| Compound | Symmetry | Case | Theory | Remark | Result |
|---|---|---|---|---|---|
| borosilicate glass with four B to 15 Si (modelled as Si30B8O72) | - | reaction Si-O + H2 → Si-H + H-O of one molecule with one Si-O bond, at one 1.62 Å bond picked as typical, with the attacked Si bonded to 4 O, and the leaving O to 2 Si at an angle of 136° to the bond | rev-vdW-DF2 on r2SCAN+rVV10 geometries | the same calculation in r2SCAN+rVV10 missed its lab check on reaction energies; the glass is a bond-switching model | E(product) − E(empty glass) − E(free molecule) 1.31 eV |
| C-type yttrium sesquioxide | - | substitutional F impurity at the O site neighboring a substitutional Ge impurity at the Y site (FO–GeY), charge +2, on the Y site with 6 O at 2.25 to 2.33 Å, atom: Ge with 4 O at 1.80 to 1.83 Å, part of the defect | r2SCAN ΔSCF | such values missed their lab check | Ge 2p binding energy minus that of germanium substituting for yttrium in charge state +1 0.27 eV; Ge 2p BE shift due to initial-state effects, relative to the Ge-on-Y defect at q = +1 0.25 eV; final-state relaxation contribution to the Ge 2p BE shift (reference: Ge on the Y sublattice at charge +1) 0.02 eV |
| amorphous In-Ga oxide (In:Ga = 2:1) | - | O atom (bonded to 1 In and 2 Ga; 3.24 Å from the defect) at an O vacancy holding one H (charge -1; as H on metal; the missing O was bonded to 2 In and 2 Ga; nearest metals In at 1.9 Å, Ga at 2.1 Å, In at 2.2 Å, Ga at 2.3 Å and Ga at 3.4 Å) | DFT (r2SCAN) | such values missed their lab check; a learned potential made the glass; it may ionize in a larger cell; metals trap two of the electrons, and in HSE06 such forms are almost never as stable as charge +1; includes a lasting rearrangement of the glass | ¹⁷O C_Q 4.77 MHz; η (EFG) 0.47 |
| α-aluminum(III) oxide | No. 167 | substitutional N impurity at the O site neighboring an O monovacancy (NO–VO), total spin moment of 1 μB in the +2 charge state and 0 μB in the +1 charge state, with a metastable structure in the +2 charge state | hybrid DFT (HSE06) | such values missed their lab check | emission bandwidth at 0 K for electron capture by a center of charge +2 0.79 eV |
| amorphous indium-zinc oxide (2:1 In:Zn) | - | O atom (bonded to 2 In and 2 Zn; 3.16 Å from the defect) at an O vacancy holding one H (charge +1; as H on metal; the missing O was bonded to 3 In and 1 Zn; nearest metals Zn at 2.0 Å, In at 2.1 Å, In at 2.2 Å, In at 2.8 Å and In at 3.5 Å) | DFT (r2SCAN) | not checked against measurements; a learned potential made the glass; without the cell's charged background, about 0.2 eV higher per unit of positive charge; with the core hole its sign may differ | O 1s binding energy shift in the initial-state approximation, relative to the O mean in the pristine film -0.16 eV; initial-state O 1s core-level shift (CLS) from the same atom's binding energy in the pristine structure 0.11 eV |
| α-germanium | - | Ga at a substitutional site neighboring a lattice vacancy (GaGe–VGe), at the measured lattice, charge 0, spin 1/2, about Cs symmetry, nucleus: Ge with 4 Ge at 2.45 to 2.48 Å, 2.48 Å from the atom with the most spin, mean of 2 alike | r2SCAN on HSE06 geometries | sensitive to the k-mesh | Voronoi spin population of the atom 0.047 electrons |
| interfacial Cl in the Ir(111)/N-TaN(0001) coincidence interface (N-terminated TaN, WC structure type) | - | Γ = 1/1.02 atoms/nm², 16:13 interface supercell, twisted by 13.9°, TaN lattice strained 2.7% and 2.7% | DFT (r2SCAN) | not checked against measurements; an idealized interface, with no sites tried inside the TaN | segregation energy at the most stable site, relative to a substitutional site in bulk Ir (negative = favorable segregation) -3.92 eV |
| h-BN | P63/mmc | C on B's site next to Si on B's site, at the measured lattice, charge +1, spin 1/2, about C1 symmetry, nucleus: B with 3 N at 1.41 to 1.51 Å, 2.62 Å from the atom with the most spin | hybrid DFT (HSE06) | in a test radical the isotropic part was over 25% off the all-electron value | a_iso(¹¹B) -2.35 MHz; ¹¹B anisotropic hyperfine constant b (A∥ = a + 2b) -0.61 MHz |
| beta-trisilicon tetranitride | - | substitutional Ag impurity at the Si site (AgSi), charge +1, spin 2, about Cs symmetry, nucleus: N with 2 Si at 1.76 Å and 1 Ag at 2.03 Å, with the most spin | r2SCAN on HSE06 geometries | the ground state is unsure; in a test radical the isotropic part was over 25% off the all-electron value | a_iso(¹⁴N) 19.8 MHz; axial part b of the ¹⁴N hyperfine interaction (A∥ = a_iso + 2b) 5.81 MHz |
| amorphous phase of In-Ga-Zn-O with 10:1:1 cation stoichiometry | - | O atom (bonded to 3 In and 1 Zn; 3.42 Å from the defect) at an O vacancy holding one H (charge -1; as H on metal; the missing O was bonded to 4 In; nearest metals In at 1.7 Å, In at 1.9 Å, In at 2.6 Å, In at 2.6 Å and In at 4.0 Å) | DFT (r2SCAN) | not checked against measurements; a learned potential made the glass; it may ionize in a larger cell; metals trap two of the electrons, and in HSE06 such forms are almost never as stable as charge +1; without the cell's charged background, about 0.2 eV higher per unit of positive charge; with the core hole its sign may differ | O 1s binding energy shift in the initial-state approximation, relative to the O mean in the pristine film -0.09 eV; initial-state O 1s core-level shift (CLS) from the same atom's binding energy in the pristine structure -0.06 eV |
| rhombohedral lanthanum aluminium oxide | - | interstitial Mo atom (Moᵢ) | DFT (r2SCAN) | - | nearest-neighbour Mo–O distance, charge state 0 2.12 Å; nearest-neighbour Mo–O distance, charge state -1 2.14 Å; nearest-neighbour Mo–O distance, charge state -2 2.21 Å |
| the aqueous cleavage of the Si-O bond of Si(OH)3-OC2H5 (a cluster model of deposited SiO2) by water (helped by H3PO4) | - | 3 further explicit waters, etchant at 1 mol/L, associative path | ωB97M-V/C-PCM//B3LYP-D4 | this method missed its lab check; the change with temperature is unreliable | log₁₀(k_TST/s⁻¹) per bond (80 °C, [etchant] = 1 M) 0.4; log₁₀(k_TST/s⁻¹) per bond (160 °C, [etchant] = 1 M) 0.5 |
| m-hafnium(IV) oxide | - | substitutional C impurity at the O site neighboring a substitutional Sc impurity at the Hf site (CO–ScHf), charge +1, spin 1, on the O site with 3 Hf at a mean 2.08 Å, about C1 symmetry, nucleus: Sc with 6 O at 2.06 to 2.19 Å and 1 C at 2.31 Å, part of the defect, 2.31 Å from the atom with the most spin | DD-PBE0 on HSE06 geometries | not checked against measurements; the ground state is unsure | C_Q(⁴⁵Sc) 16.2 MHz |
| gaseous AlMe2Et | - | name: ethyldimethylaluminium | G0W0@ωB97X-D3(BJ)//ωB97X-D3(BJ) | - | binding energy of occupied level 1, counted from the highest, with levels of like energy grouped 9.6 eV |
| a single Au adatom on Cu(110) | - | - | DFT (PBEsol) | the same calculation in r2SCAN+rVV10 missed its lab check on barriers | E_a for hopping along the fast-diffusion direction 0.417 eV; second-lowest directional hopping barrier for surface diffusion 1.185 eV; adatom–surface atom exchange barrier, E_ex 0.373 eV |
| TaCl₅* → TaCl₄* + Cl* step on Al-terminated Al₃Ta(110) at a CH₃CH(CH₂)CH₃ precoverage of 3.6 nm⁻² | - | surface cell area 1.4 nm² | rev-vdW-DF2 | this method missed its lab check on clean surfaces' barriers; the layer rearranges into a higher form than its reference, and a lower one may exist | E_TS − E_IS, with the adsorbed reactant as initial state 0.32 eV; apparent activation energy relative to the gas-phase reactant -0.13 eV; transition-state destabilisation relative to the clean surface, both energies referenced to the gas (positive = less stable) 1.89 eV |